When an In atom (bonded to 5 O; 3.77 Å from the defect) at an O vacancy holding two H (charge 0; as two H on metals; the missing O was bonded to 2 In, 1 Ga and 1 Zn; nearest metals In at 2.0 Å, Ga at 2.3 Å, In at 2.5 Å, Zn at 2.5 Å and Zn at 3.4 Å) in low-density non-crystalline InGaZnO4 (mass density 4.75 g/cm³) is calculated with DFT-r2SCAN (remark: such values missed their lab check, which had only other elements; a learned potential made the glass), the quadrupole coupling C_Q of ¹¹⁵In is -150 MHz and the field-gradient asymmetry η is 0.57.